DFT results

In experiments on undoped YVO4 (I41/amd), the band gap is 3.8 eV. When Nb at the Y position (Nb_Y) in YVO₄ in No. 15 (substituted fraction x = 1/4) is calculated with DFT-HSE06 (remark: doubtful), the computed largest spacing between adjacent energy levels near the Fermi level is 2.009 eV.

As measured, undoped Cu2ZnSiS4 (α, orthorhombic) has a band gap of 3.04 eV. When Au at the Zn position (AuZn) in Cu₂ZnSiS₄ in No. 7 (substituted fraction x = 1/4) is calculated with DFT-HSE06, the computed largest spacing between adjacent energy levels near the Fermi level is 2.711 eV and the computed E_LUMO − E_HOMO is 0.000 eV.

We ran DFT-PBEsol on a neutral Te-on-Se antisite (site 2 of 2) in Cu3Ga3Se2Te4 in Cc (24-atom cell) and found that its computed largest spacing between adjacent energy levels near the Fermi level is 0.231 eV and its computed E_LUMO − E_HOMO is 0.231 eV.

When a neutral As vacancy (VAs) in ordered Ga₀.₂₅Al₀.₇₅P₀.₇₅As₀.₂₅ in No. 6 (supercell of 32 atoms) is calculated with HSEsol (remark: doubtful), the computed largest spacing between adjacent energy levels near the Fermi level is 1.253 eV, the total spin moment per cell is 0.003 μB and the maximum spin magnetic moment on a single atom is 0.001 μB.

When ordered Cd₀.₆Zn₀.₄S₀.₈Te₀.₂ in No. 5 is calculated with DFT (LDA), the computed largest spacing between adjacent energy levels near the Fermi level is 0.345 eV and the computed E_LUMO − E_HOMO is 0.345 eV.

We ran DFT-r2SCAN on ordered Ba₀.₇₅Ca₀.₂₅Se in No. 123 and found that its computed largest spacing between adjacent energy levels near the Fermi level is 2.306 eV and its computed E_LUMO − E_HOMO is 2.306 eV.

We ran DFT-PBEsol on Mg₂Zn₄SeTe₅ in No. 156 and found that its computed largest spacing between adjacent energy levels near the Fermi level is 0.841 eV and its computed E_LUMO − E_HOMO is 0.841 eV.

When a neutral Se interstitial in KCr5Se8 in C2/m (28-atom cell) is calculated with DFT-HSE06, the computed largest spacing between adjacent energy levels near the Fermi level is 0.541 eV, the computed E_LUMO − E_HOMO is 0.541 eV, the total spin moment per cell is 30 μB and the maximum spin magnetic moment on a single atom is 3.208 μB.

Experimentally, S (Fddd) has a band gap of 2.65 eV (direct). When S in P3221 is calculated with GW (G0W0 from PBEsol), the computed largest spacing between adjacent energy levels near the Fermi level is 3.169 eV and the computed E_LUMO − E_HOMO is 3.169 eV.

We ran DFT-HSE06 on a neutral H interstitial in RbK3Cu2As2 in Pm (32-atom cell) and found that its computed largest spacing between adjacent energy levels near the Fermi level is 0.792 eV and its computed E_LUMO − E_HOMO is 0.000 eV.

We ran sX-LDA on K2MgC2O6 in R-3m and found that its computed largest spacing between adjacent energy levels near the Fermi level is 6.225 eV and its computed E_LUMO − E_HOMO is 6.225 eV.

We ran DFT-HSE06 on a neutral In vacancy (next to 2 As and 2 P) in In2Ga4PAs5 in Cm (36-atom cell) and found that its computed largest spacing between adjacent energy levels near the Fermi level is 0.996 eV and its computed E_LUMO − E_HOMO is 0.000 eV.

We ran DFT-PBEsol on ordered Sn₀.₂₅Ge₀.₇₅Se₀.₁₂₅Te₀.₈₇₅ in No. 1 and found that its computed largest spacing between adjacent energy levels near the Fermi level is 0.328 eV and its computed E_LUMO − E_HOMO is 0.328 eV.

When Zr substituting for Ta in TlTaF6 in Fm-3m (1 in 4) is calculated with DSH (remark: doubtful: the result may owe much to the strain of another method's geometry), the computed largest spacing between adjacent energy levels near the Fermi level is 4.493 eV and the computed E_LUMO − E_HOMO is 1.982 eV.

When C at the N position (CN) (site 2 of 2) in Ga₇N₂P₂As₃ in No. 1 (substituted fraction x = 1/4) is calculated with r²SCAN+D3(BJ)-ATM, the computed largest spacing between adjacent energy levels near the Fermi level is 0.585 eV and the computed E_LUMO − E_HOMO is 0.000 eV.

When Ga at the Cd position (GaCd) (site 4 of 4) in Cd₄Hg₃S₆Se in No. 8 (25% Ga substitution) is calculated with DFT-HSE06, the computed largest spacing between adjacent energy levels near the Fermi level is 0.762 eV and the computed E_LUMO − E_HOMO is 0.000 eV.

When Cd substituting for Bi in tetragonal scheelite BiVO4 in I41/a (1 in 4) is calculated with DFT (LDA), the computed largest spacing between adjacent energy levels near the Fermi level is 2.075 eV and the computed E_LUMO − E_HOMO is 0.000 eV.

We ran rev-vdW-DF2 on TaSe₂H in No. 160 and found that its computed largest spacing between adjacent energy levels near the Fermi level is 1.546 eV and its computed E_LUMO − E_HOMO is 1.546 eV.

When Re at the Ge position (ReGe) in Zr₃GeO₈ in No. 121 (substituted fraction x = 1/4) is calculated with DFT-PBEsol, the computed largest spacing between adjacent energy levels near the Fermi level is 2.577 eV and the computed E_LUMO − E_HOMO is 0.000 eV.

When a sheet of In7GaSe8 is calculated with sX-LDA, the computed largest spacing between adjacent energy levels near the Fermi level is 1.959 eV and the computed E_LUMO − E_HOMO is 1.959 eV.

When Ga4Al4TeSe7 in P3m1 is calculated with DFT (LDA), the computed largest spacing between adjacent energy levels near the Fermi level is 0.753 eV and the computed E_LUMO − E_HOMO is 0.753 eV.

As measured, undoped BaO (rocksalt, Fm-3m) has a band gap of 4.0 eV. We ran DFT-r2SCAN on Sr substituting for Ba in BaO in P42/mnm (1 in 16) and found that its computed largest spacing between adjacent energy levels near the Fermi level is 2.010 eV and its computed E_LUMO − E_HOMO is 2.010 eV.

We ran DFT-r2SCAN on a neutral Ge-on-Si antisite (GeSi) (next to 2 Ge and 2 Si) in ordered Si₀.₅Ge₀.₂₅Sn₀.₂₅ in No. 24 (supercell of 32 atoms) and found that its computed largest spacing between adjacent energy levels near the Fermi level is 0.433 eV and its computed E_LUMO − E_HOMO is 0.433 eV.

We ran DD-RSH-CAM on Bi substituting for Mg in Li2MgBr4 in Cmmm (1 in 8) and found that its computed largest spacing between adjacent energy levels near the Fermi level is 3.221 eV, its computed E_LUMO − E_HOMO is 2.676 eV and its total spin moment per cell is 1 μB.